Simulation summary

At the HSE06+D3 level, LaTiO₂N (lanthanum titanium oxynitride) (I2₁2₁2₁, orthorhombic) shows a net moment of 0.00 μB/atom. According to DFT-r2SCAN, Ba₂Ta₃O₉ (P3̄m1, trigonal) has a net moment of 0.00 μB/atom. According to DFT-HSE06, Li2Ti4O9 (C2/m) has a net moment of 0.00 μB/atom. At the DFT-HSE06 level, Mg₂GeO₄ (magnesium orthogermanate) (R3̄, rhombohedral) shows a net moment of 0.00 μB/atom. According to r2SCANh, Zn₅TeSe₄ (I4̄m2, tetragonal) has a net moment of 0.00 μB/atom. At the DFT-r2SCAN level, Ti3W (Fm-3m) shows a net moment of 0.54 μB/atom. According to DFT-r2SCAN, Sc₃Sb₂As (Immm, orthorhombic) has a net moment of 0.00 μB/atom. According to r2SCANh, Pb₄Hf₃TiO₁₂ (Pm, monoclinic) has a net moment of 0.00 μB/atom. According to r2SCAN+rVV10, CsAg₃Se₂ (C2/m, monoclinic) has a net moment of 0.00 μB/atom. According to DFT-r2SCAN, TaPd₂ (Immm, orthorhombic) has a net moment of 0.00 μB/atom. According to DFT-r2SCAN, Al₄SnO₇ (Pmn2₁, orthorhombic) has a net moment of 0.00 μB/atom. According to DFT-r2SCAN, Mg₂CdSe₃ (Cmc2₁, orthorhombic) has a net moment of 0.00 μB/atom. At the r2SCAN+U level, orthorhombic La₂CoO₄ shows a net moment of 0.00 μB/atom. At the r2SCAN+rVV10 level, monoclinic germanium arsenide shows a net moment of 0.00 μB/atom. According to rev-vdW-DF2, SrBiO2Br (Cmcm) has a net moment of 0.00 μB/atom. At the r2SCAN+U level, LiMo₂O₄ (Imma, orthorhombic) shows a net moment of 0.00 μB/atom. According to DFT-r2SCAN, Sc2SiO5 (P21/c) has a net moment of 0.00 μB/atom. At the DFT-r2SCAN level, Y₅Ag₂Bi (I4/mcm, tetragonal) shows a net moment of 0.00 μB/atom. At the DFT-r2SCAN level, NbFe6Ge6 (P6/mmm) shows a net moment of 0.00 μB/atom. At the HSE06+D3 level, ZnIn₂Se₄ (zinc indium selenide) (P3̄m1, trigonal) shows a net moment of 0.00 μB/atom. According to r2SCAN+rVV10, Ag3PSe4 (I-42m) has a net moment of 0.00 μB/atom. According to DFT-r2SCAN, PrU₂O₆ (P3̄m1, trigonal) (remark: 4f moments left out; the magnetic order is undecided) has a net moment of 0.33 μB/atom. At the DFT-PBEsol level, Rb₃Au₄ (Cmcm, orthorhombic) shows a net moment of 0.00 μB/atom. According to DFT-r2SCAN, Ca₂AlNbO₆ (P2₁/c, monoclinic) has a net moment of 0.00 μB/atom.